{"formula": "KBaRuO4", "sg": "I4mm", "xc": "r2SCAN", "formation enthalpy [eV/atom]": -1.9}